Calculated properties

## ThCr2Si2-type Co2Si2Sr, neutral V_{Co} defect, 25-atom cell, from the pure elements
r²SCAN results
formation energy: 1.3 eV

## MgSn2Y (I-42m), neutral V_{Mg} defect, 32-atom cell, from the pure elements
PET-MAD-S 1.6 (machine-learned potential) results
formation energy: 1.0 eV

## Al3C3Hf4Ti2 (C2/c), neutral V_{Al} defect (site 2 of 2), 24-atom cell, from the pure elements
PET-OMAD-S (machine-learned potential) results
formation energy: 2.1 eV

## LaCoC (P42/mmc), neutral La vacancy, 24-atom cell, from the pure elements
HSE06 results
remark: doubtful: it includes the strain energy of another functional's geometry
formation energy: 5.8 eV

## B2BiHf3 (P6_3/mmc), neutral V_{B} defect, 36-atom cell, from the pure elements
r2SCAN+SOC results
remark: doubtful: it includes the strain energy of another functional's geometry
formation energy: 1.7 eV

## Ba2Pt8As (Cm), neutral As-on-Pt antisite (next to 1 As), 33-atom cell, from the pure elements
SG4 results
remark: doubtful: it includes the strain energy of another functional's geometry
formation energy: -0.5 eV

## ordered Sn0.125Ge0.875 (P-4m2), neutral V_{Ge} defect (site 3 of 4), 32-atom cell, Ge-rich
LDA results
remark: doubtful: it includes the strain energy of another functional's geometry
formation energy: 2.7 eV

## AgBPdPt (R3m), neutral Pd_{Ag} defect, 28-atom cell, from the pure elements
HSE06 results
remark: doubtful: it includes the strain energy of another functional's geometry
formation energy: 0.1 eV

## Au5Cu7 (C2/m), neutral O_{i} defect, 36-atom cell, Au-rich
SevenNet-l3i5 (machine-learned potential) results
formation energy: -0.2 eV

## Au3Se4V (P-43m), neutral v_{V} defect, 32-atom cell, from the pure elements
GGA-PBEsol results
formation energy: 3.1 eV

## LaScSe4Tl2 (P2/m), neutral V_{Sc} defect, 32-atom cell, from the pure elements
LDA results
remark: doubtful: it includes the strain energy of another functional's geometry
formation energy: 6.3 eV

## HgSTe2Zn2 (P3m1), neutral V_{Te} defect (next to 3 Hg and 1 Zn), 24-atom cell, from the pure elements
PBEsol+D3(BJ) results
remark: doubtful: it includes the strain energy of another functional's geometry
formation energy: 1.5 eV

## CaCl3Li (R3c), neutral Li_{Ca} defect, 40-atom cell, from the pure elements
LDA results
remark: doubtful: it includes the strain energy of another functional's geometry
formation energy: 5.2 eV

## Pt2S3 (platinum sesquisulfide) (R-3m), neutral V_{S} defect (site 2 of 3), 30-atom cell, S-rich
rVV10 results
formation energy: 2.0 eV

## Br3CsIn (R-3), neutral V_{Cs} defect, 30-atom cell, from the pure elements
GGA-PBEsol results
formation energy: 3.4 eV

## BaSe4SrTi (P2_1/m), neutral V_{Ba} defect, 28-atom cell, from the pure elements
N12 results
remark: doubtful: it includes the strain energy of another functional's geometry
formation energy: 6.1 eV

## HgSe4SiTl2 (I-42m), neutral Si_{Hg} defect, 32-atom cell, from the pure elements
GGA-PBEsol results
formation energy: 0.9 eV

## Ba3O9Ta2Zr (P4/mmm), neutral V_{O} defect (site 3 of 4), 30-atom cell, from the pure elements
WC results
remark: doubtful: it includes the strain energy of another functional's geometry
formation energy: 7.0 eV

## AgGaAl5 (P4/mmm), neutral Ag vacancy, 28-atom cell, from the pure elements
rMS-RPBEl results
formation energy: 1.0 eV

## La3PdSn3Ge2 (P31m), neutral Sn vacancy, 27-atom cell, from the pure elements
r²SCAN results
formation energy: 0.6 eV

## In2RuY6 (P-62m), neutral In_{Y} defect (13-fold site), 54-atom cell, from the pure elements
r2SCAN+SOC results
remark: doubtful: it includes the strain energy of another functional's geometry
formation energy: -0.3 eV

## InO4W (Cmmm), neutral V_{W} defect, 24-atom cell, from the pure elements
r2SCAN+SOC results
formation energy: 6.4 eV

## As2GaSe3Y6 (C2/m), neutral C_{i} defect, 36-atom cell, from the pure elements
LDA results
remark: doubtful: it includes the strain energy of another functional's geometry
formation energy: 1.2 eV

## IrAl6Si2 (P31m), neutral Al vacancy (4-fold site), 27-atom cell, from the pure elements
PET-OMat-S (machine-learned potential) results
formation energy: 1.2 eV